- thermal ALD of Rh on Rh(111) from [RhCl(PF3)2]2, then CH3CH2I, then H2, doses: 10 Pa for 2 s then 100 Pa for 10 s then 100 Pa for 10 s, with 5 s purges: a mean-field microkinetic model on rev-vdW-DF2 (worse than guessing on published processes) (remark: this model missed its lab check; unlimited, CVD-like growth from an endless supply of gas, with solid Rh2P favoured) net areal density of Rh atoms added per cycle at 400 °C 2.1 atoms/nm²